{"formula": "the reaction WOF4* → WF4* + O* on Si-terminated tetragonal WSi2(112) precovered with 4.8 CH3 per nm²", "case": "1.24 nm² cell", "xc": "rev-vdW-DF2", "remark": "the surface itself rearranges; the layer rearranges into a higher form than its reference, and a lower one may exist; a lower path may have been missed; DFT didn't follow the whole path", "length of the breaking W-O bond in the transition state [Å]": 2.68, "absolute value of the transition-state imaginary frequency, frozen slab [cm-1]": 28, "Q_ads^TS (Bader, net) [e]": -2.01, "ZPE(TS) − ZPE(reactant state) [eV]": -0.02}